Computed values

Q: What does r2SCAN give for FeNi2W (P4/mmm)?
A: The volume per atom is 11.5 Å³/atom.

Task: estimate the HSE03 result for Zr-site Ti (TiZr) (next to 4 Au, 4 In and 4 Zr) in Zr3Au2In (P4/mmm) (substitution level 1/12).
Answer: electronic density of states near the Fermi level (within about 0.4 eV) 0.799 states/eV per atom

Q: What does HSE06 give for Hg-site Ti (TiHg) in stannite Cu2HgGeS4 (I-42m) (substitution level 1/5)?
A: The computed max. energy gap near E_F is 0.885 eV and the computed ε(lowest unoccupied) − ε(highest occupied) is 0.739 eV.
In experiments on undoped Cu2HgGeS4 (high-temperature orthorhombic, Pmn21), the band gap is 1.6 eV.

Task: estimate the r2SCAN result for Pb substituting for In (site 1 of 5) in Cu11In9 (P2/m) (1 in 18).
Answer: unit-cell parameter a 7.378 Å, unit-cell edge length b 4.360 Å, unit-cell edge length c 10.45 Å, average of the 12 shortest interatomic distances from the doping site 2.987 Å and relative change in volume per atom 1.081 %

Task: estimate the HSE06 result for TiBi (P213).
Answer: electronic density of states near the Fermi level (within about 0.4 eV) 0.475 states/eV per atom

Q: What does HSE06 give for LiCeCu2P2 (P-3m1)?
A: The net magnetic moment μ is 0.17 Bohr magnetons per atom.

Q: What does HSE06 give for the BaAuSbTe3 (0 1 0) surface (P21/m) (film thickness 4.4 Å)?
A: The VBM depth below vacuum is 4.94 eV.

Task: estimate the PBEsol+DMFT result for Mn2SnF6 (P-31m).
Answer: computed E_g 5.21 eV